{"formula": "Y2GeSi2", "sg": "Immm, No. 71", "xc": "DFT-LDA", "formation energy [eV/atom]": -0.79}
{"formula": "MgCo2B2", "sg": "I4/mmm, No. 139", "xc": "MACE-MPA-0 (machine-learned potential)", "formation energy [eV/atom]": -0.26}
{"formula": "HfNb2Mo3", "sg": "P4/mmm, No. 123", "xc": "PET-OMAD-S (machine-learned potential)", "formation energy [eV/atom]": -0.07}
{"formula": "Hf2SnSe5Te", "sg": "Cm, No. 8", "xc": "rVV10", "formation energy [eV/atom]": -0.86}
{"formula": "Ga7N3Sb2As2", "sg": "P1, No. 1", "xc": "PET-OMat-S (machine-learned potential)", "formation energy [eV/atom]": -0.09}
{"formula": "Pd5Ge", "sg": "C2/m, No. 12", "xc": "vdW-DF3-opt1", "remark": "doubtful: it includes the strain energy of another functional's geometry", "formation energy [eV/atom]": -0.28}
{"formula": "Cs2Rb3KAt6", "sg": "Cm, No. 8", "xc": "PET-MAD-S 1.6 (machine-learned potential)", "formation energy [eV/atom]": -1.57}
{"formula": "KZn2InSe4", "sg": "I222", "xc": "PBEsol+D3(BJ)", "remark": "doubtful: it includes the strain energy of another functional's geometry", "formation energy [eV/atom]": -0.54}
{"formula": "Ta4AuC2S", "sg": "P-6m2, No. 187", "xc": "DFT-LDA", "formation energy [eV/atom]": -0.69}
{"formula": "SnGe3S2Se2", "sg": "R3m, No. 160", "xc": "hybrid DFT (HSE06)", "formation energy [eV/atom]": -0.20}
{"formula": "Pb3GeSe4", "sg": "P4/mmm, No. 123", "xc": "PET-OMat-S (machine-learned potential)", "formation energy [eV/atom]": -0.44}
{"formula": "AgAuBr2Cl2", "sg": "P-1, No. 2", "xc": "SevenNet-0+D3(BJ) (machine-learned potential)", "formation energy [eV/atom]": -0.45}